First-principles data

formula	space group	case	method	remark	γ_surf [J m-2]
AgAl3(001) surface	C2/m, #12	14.4 Å thick	LDA	doubtful: it includes the strain energy of another functional's geometry	1.1
Ti3VCN(100) surface	Imm2, #44	6.1 Å thick	optB88-vdW	doubtful: it includes the strain energy of another functional's geometry	2.3
TiNiSi2(100) surface	Pmn21, #31	9.5 Å thick	r²SCAN	doubtful: it includes the strain energy of another functional's geometry	1.4
MgZnTe2(100) surface	Pmn21, #31	8.9 Å thick	LDA+U	doubtful: it includes the strain energy of another functional's geometry	0.4